Calculated properties

PBEsol ΔSCF on r2SCAN+rVV10 geometries gives a surface Ir atom (bonded to 9 Ir, and to C of the adsorbate; 0.1 Å above the adsorbate-free surface's top heavy atom) beside intact adsorbed hexafluoroacetylacetone (enol) on clean Ir(111) surface (at a coverage of 0.98/nm²) (remark: its lab check passed, but had no case like this) an Ir 4f7/2 core-electron binding energy (CEBE) from EF on a scale anchored to one measured line of 60.46 eV and an Ir 4f7/2 CLS relative to the substrate component of -0.35 eV.